{"formula": "La₂Rh₃AuGe₄", "sg": "P4̄m2", "case": "197Au Mössbauer effect", "xc": "r2SCAN", "Au quadrupole splitting [mm/s]": 0.63, "electric field gradient V_zz at Au [×10²¹ V/m²]": 5.98, "asymmetry parameter η of the Au EFG tensor": 0.00}
{"formula": "CaAg₂Au", "sg": "Cmcm", "case": "197Au Mössbauer effect", "xc": "r2SCAN", "Au quadrupole splitting [mm/s]": 1.75, "electric field gradient V_zz at Au [×10²¹ V/m²]": 16.4, "asymmetry parameter η of the Au EFG tensor": 0.16}
{"formula": "Y3IrZn3", "sg": "C2/m", "case": "193Ir Mössbauer spectrum", "xc": "r2SCAN", "Ir quadrupole splitting [mm/s]": -3.59, "electric field gradient V_zz at Ir [×10²¹ V/m²]": -23.3, "asymmetry parameter η of the Ir EFG tensor": 0.03}
{"formula": "LaIrCuIn₅", "sg": "Imm2", "case": "193Ir Mössbauer effect", "xc": "r2SCAN", "Ir quadrupole splitting [mm/s]": -0.26, "electric field gradient V_zz at Ir [×10²¹ V/m²]": -1.56, "asymmetry parameter η of the Ir EFG tensor": 0.80}
{"formula": "V₂NiAu", "sg": "P4/mmm", "case": "197Au Mössbauer effect", "xc": "r2SCAN", "Au quadrupole splitting [mm/s]": -1.21, "electric field gradient V_zz at Au [×10²¹ V/m²]": -11.4, "asymmetry parameter η of the Au EFG tensor": 0.00}
{"formula": "Mg7Ir2Au2", "sg": "P-1", "case": "193Ir Mössbauer spectrum", "xc": "r2SCAN", "Ir quadrupole splitting [mm/s]": -0.80, "electric field gradient V_zz at Ir [×10²¹ V/m²]": -4.65, "asymmetry parameter η of the Ir EFG tensor": 0.87}
{"formula": "LaIrGeO", "sg": "P4/nmm", "case": "193Ir Mössbauer spectrum", "xc": "r2SCAN", "Ir quadrupole splitting [mm/s]": 2.63, "electric field gradient V_zz at Ir [×10²¹ V/m²]": 17.0, "asymmetry parameter η of the Ir EFG tensor": 0.00}
{"formula": "Na₂PtIr₂S₆", "sg": "C2/m", "case": "193Ir Mössbauer effect", "xc": "r2SCAN", "Ir quadrupole splitting [mm/s]": 1.71, "electric field gradient V_zz at Ir [×10²¹ V/m²]": 11.0, "asymmetry parameter η of the Ir EFG tensor": 0.20}
{"formula": "V₄AuSnC₂", "sg": "P6̄m2", "case": "197Au Mössbauer effect", "xc": "r2SCAN", "Au quadrupole splitting [mm/s]": -2.48, "electric field gradient V_zz at Au [×10²¹ V/m²]": -23.4, "asymmetry parameter η of the Au EFG tensor": 0.04}
{"formula": "CsRbAuBr", "sg": "R3m", "case": "197Au Mössbauer effect", "xc": "r²SCAN+rVV10", "Au quadrupole splitting [mm/s]": 0.06, "electric field gradient V_zz at Au [×10²¹ V/m²]": 0.52, "asymmetry parameter η of the Au EFG tensor": 0.00}
{"formula": "Y3Mg3IrPt2", "sg": "P-62m", "case": "193Ir Mössbauer spectrum", "xc": "r2SCAN", "Ir quadrupole splitting [mm/s]": 0.89, "electric field gradient V_zz at Ir [×10²¹ V/m²]": 5.77, "asymmetry parameter η of the Ir EFG tensor": 0.00}
{"formula": "Fe₅Ir₄", "sg": "I4/mmm", "case": "193Ir Mössbauer effect", "xc": "r2SCAN", "Ir quadrupole splitting [mm/s]": -0.71, "electric field gradient V_zz at Ir [×10²¹ V/m²]": -4.34, "asymmetry parameter η of the Ir EFG tensor": 0.63}
{"formula": "MgNiIrSn", "sg": "I4̄m2", "case": "193Ir Mössbauer effect", "xc": "r2SCAN", "Ir quadrupole splitting [mm/s]": 1.06, "electric field gradient V_zz at Ir [×10²¹ V/m²]": 6.86, "asymmetry parameter η of the Ir EFG tensor": 0.00}
{"formula": "Ba₃IrIn₂", "sg": "C2/c", "case": "193Ir Mössbauer effect", "xc": "r2SCAN", "Ir quadrupole splitting [mm/s]": -6.67, "electric field gradient V_zz at Ir [×10²¹ V/m²]": -43.2, "asymmetry parameter η of the Ir EFG tensor": 0.10}
{"formula": "La2AuGa3", "sg": "Fmmm", "case": "197Au Mössbauer spectrum", "xc": "r2SCAN", "Au quadrupole splitting [mm/s]": 5.37, "electric field gradient V_zz at Au [×10²¹ V/m²]": 50.6, "asymmetry parameter η of the Au EFG tensor": 0.02}
{"formula": "Zr₆IrAu", "sg": "I4/mmm", "case": "197Au Mössbauer effect", "xc": "r2SCAN", "Au quadrupole splitting [mm/s]": -2.24, "electric field gradient V_zz at Au [×10²¹ V/m²]": -21.2, "asymmetry parameter η of the Au EFG tensor": 0.00}
{"formula": "Ni₃Ir", "sg": "Pmmn", "case": "193Ir Mössbauer effect", "xc": "r2SCAN", "Ir quadrupole splitting [mm/s]": -0.20, "electric field gradient V_zz at Ir [×10²¹ V/m²]": -1.22, "asymmetry parameter η of the Ir EFG tensor": 0.63}
{"formula": "YMgIr2Ga2", "sg": "P-3m1", "case": "193Ir Mössbauer spectrum", "xc": "r2SCAN", "Ir quadrupole splitting [mm/s]": 1.86, "electric field gradient V_zz at Ir [×10²¹ V/m²]": 12.1, "asymmetry parameter η of the Ir EFG tensor": 0.00}
{"formula": "ScTi2NiIr2Al3", "sg": "Amm2", "case": "193Ir Mössbauer spectrum", "xc": "r2SCAN", "Ir quadrupole splitting [mm/s]": 3.59, "electric field gradient V_zz at Ir [×10²¹ V/m²]": 23.0, "asymmetry parameter η of the Ir EFG tensor": 0.26}
{"formula": "Ba₂IrSi", "sg": "R3m", "case": "193Ir Mössbauer effect", "xc": "r²SCAN+rVV10", "Ir quadrupole splitting [mm/s]": 3.79, "electric field gradient V_zz at Ir [×10²¹ V/m²]": 24.5, "asymmetry parameter η of the Ir EFG tensor": 0.00}
{"formula": "IrAuZn₂", "sg": "P4/mmm", "case": "193Ir Mössbauer effect", "xc": "r2SCAN", "Ir quadrupole splitting [mm/s]": 0.03}
{"formula": "Ti₂NiIr", "sg": "Fmmm", "case": "193Ir Mössbauer effect", "xc": "r2SCAN", "Ir quadrupole splitting [mm/s]": 0.60, "electric field gradient V_zz at Ir [×10²¹ V/m²]": 3.75, "asymmetry parameter η of the Ir EFG tensor": 0.45}
{"formula": "NiRuIrPt", "sg": "P4mm", "case": "193Ir Mössbauer effect", "xc": "r2SCAN", "Ir quadrupole splitting [mm/s]": 0.62, "electric field gradient V_zz at Ir [×10²¹ V/m²]": 4.00, "asymmetry parameter η of the Ir EFG tensor": 0.00}
{"formula": "Hf2Ir2Au", "sg": "P4/mbm", "case": "197Au Mössbauer spectrum", "xc": "r2SCAN", "Au quadrupole splitting [mm/s]": 2.87, "electric field gradient V_zz at Au [×10²¹ V/m²]": 27.1, "asymmetry parameter η of the Au EFG tensor": 0.00}
{"formula": "MnRh₄AuGa₂", "sg": "P4/mmm", "case": "197Au Mössbauer effect", "xc": "r2SCAN", "Au quadrupole splitting [mm/s]": -0.23, "electric field gradient V_zz at Au [×10²¹ V/m²]": -2.18, "asymmetry parameter η of the Au EFG tensor": 0.00}
{"formula": "VMnIrGa", "sg": "I-4m2", "case": "193Ir Mössbauer spectrum", "xc": "r2SCAN", "Ir quadrupole splitting [mm/s]": -0.03, "electric field gradient V_zz at Ir [×10²¹ V/m²]": -0.164, "asymmetry parameter η of the Ir EFG tensor": 0.00}
{"formula": "Ba₆Pt₂Au", "sg": "P3̄1m", "case": "197Au Mössbauer effect", "xc": "r²SCAN+rVV10", "Au quadrupole splitting [mm/s]": -0.15, "electric field gradient V_zz at Au [×10²¹ V/m²]": -1.44, "asymmetry parameter η of the Au EFG tensor": 0.00}
{"formula": "Ca₂IrPtZn", "sg": "Imm2", "case": "193Ir Mössbauer effect", "xc": "r2SCAN", "Ir quadrupole splitting [mm/s]": -5.10, "electric field gradient V_zz at Ir [×10²¹ V/m²]": -31.9, "asymmetry parameter η of the Ir EFG tensor": 0.48}
{"formula": "SrCaPtAu", "sg": "Amm2", "case": "197Au Mössbauer effect", "xc": "r2SCAN", "Au quadrupole splitting [mm/s]": 2.22, "electric field gradient V_zz at Au [×10²¹ V/m²]": 20.9, "asymmetry parameter η of the Au EFG tensor": 0.04}
{"formula": "AuGeTe", "sg": "Pmn2₁", "case": "197Au Mössbauer effect", "xc": "r²SCAN+rVV10", "Au quadrupole splitting [mm/s]": 2.89, "electric field gradient V_zz at Au [×10²¹ V/m²]": 26.6, "asymmetry parameter η of the Au EFG tensor": 0.40}
{"formula": "Ta4Nb3Au2", "sg": "C2/m", "case": "197Au Mössbauer spectrum", "xc": "r2SCAN", "Au quadrupole splitting [mm/s]": 1.55, "electric field gradient V_zz at Au [×10²¹ V/m²]": 14.4, "asymmetry parameter η of the Au EFG tensor": 0.31}
{"formula": "Sr₃CoIrO₆", "sg": "C2/c", "case": "193Ir Mössbauer effect", "xc": "r2SCAN", "Ir quadrupole splitting [mm/s]": 4.28, "electric field gradient V_zz at Ir [×10²¹ V/m²]": 24.4, "asymmetry parameter η of the Ir EFG tensor": 0.93}